DFT results

formula, theory, remark, share of Sb atoms with coordination number 5 [%], share of Sb atoms with coordination number 6 [%]
a-In-Sb-O with an In:Sb atomic ratio of 5:1, DFT-r2SCAN, a learned potential made the glass; not checked against measurements, 8, 92